[LC-ωPBE-D3(BJ)/SMD//B3LYP-D4] H3PO4-assisted hydrolysis of the Si–O bond in the silicon oxynitride cluster model Si(OH)3-OSi(NH2)3 in aqueous solution, 3 additional explicit water molecules, 1 M etchant, associative mechanism (remark: this method missed its lab check; the change with temperature is unreliable): log10 of the Eyring rate per bond in s⁻¹ (80 °C, 1 mol/L of etchant) = 0.7, log10 of the Eyring rate per bond in s⁻¹ (160 °C, 1 mol/L of etchant) = 2.3